Relaxed structures from a DFT study of the gas-phase oxidative addition Ir(Me-amd)(CO)2 + SiH2Cl2 → IrH(Me-amd)(SiHCl2)(CO)2; Me-amd: N,N'-dimethylacetamidinate

They can include metastable forms and fragments. Learned potentials proposed many of the starting structures.

A free molecule (6 C, 2 Cl, 11 H, 1 Ir, 2 N, 2 O and 1 Si atoms, singlet), relaxed in ωB97X-D3(BJ):
25
pbc="F F F"
Ir 1.079 0.764 0.831
C -0.636 -2.049 1.434
H -1.645 -2.449 1.247
H 0.098 -2.769 1.032
H -0.493 -1.988 2.524
N -0.449 -0.747 0.848
C -1.079 -0.248 -0.196
C -2.267 -0.843 -0.89
H -1.923 -1.414 -1.768
H -2.957 -0.06 -1.234
H -2.815 -1.526 -0.228
N -0.454 0.862 -0.586
C -0.857 1.781 -1.62
H -1.466 1.284 -2.391
H -1.433 2.633 -1.215
H 0.038 2.185 -2.115
C 0.121 1.981 2.094
O -0.386 2.739 2.768
C 2.468 0.264 1.995
O 3.313 -0.065 2.687
Cl 1.266 -1.994 -1.655
Si 2.159 -0.229 -1.007
H 2.159 0.626 -2.215
Cl 4.149 -0.724 -0.713
H 2.01 1.984 0.373
